Computed values

With rVV10, we obtain for a S substitutional on Se (SSe) (site 2 of 2) in NbSe2 (niobium diselenide) [P63/mmc] (1 out of 32) (remark: doubtful: the cells may differ in a second way, such as a distortion that only some of them made, so their differences needn't come from the stated change) an electronic DOS in a window of about ±0.4 eV centered on the Fermi energy of 0.639 states/eV per atom.
Calculations on MgZn2CoF8 [P-1] with r2SCAN+rVV10 (remark: doubtful: it includes the strain energy of another functional's geometry) yield a formation energy of -2.9 eV per atom.